Task: estimate the r2SCAN with a full core hole result for an O atom (neighbours Ga at 1.86 Å (which has 4 O), Ga at 2.04 Å (5 O), In at 2.15 Å (6 O)) in amorphous form of InGaZnO4 (defect-free quenched configuration #3, spectral broadening 1 eV, measured ZnO peak used as the energy calibration standard) (remark: not checked against measurements; a learned potential made the glass).
Answer: peak absorption cross section at the oxygen K edge (1st peak out of 3) 1.00 Mb, σ_peak (O K-edge, 2nd of 3 peaks) 0.78 Mb and O K-edge XANES peak cross-section (peak 3 of 3) 0.38 Mb